DFT results

compound	space group	functional	result
CuCrV<sub>3</sub>O<sub>10</sub> (copper chromium vanadium oxide)	C2/m	PBE+U	heat of formation -2.0 eV/atom
Fe-Co-Mn compound Fe<sub>5</sub>Co<sub>4</sub>Mn	P4/mmm	DFT-PBEsol	largest on-site spin moment 2.698 μ_B
MgCdZn<sub>8</sub>Se<sub>10</sub> (magnesium cadmium zinc selenide)	P3m1	DFT-PBEsol	V/N 23 Å^3/atom
MgCu<sub>3</sub>S<sub>2</sub>Se<sub>2</sub>	P3m1	SCAN	calculated band gap E<sub>g</sub> 0.0 eV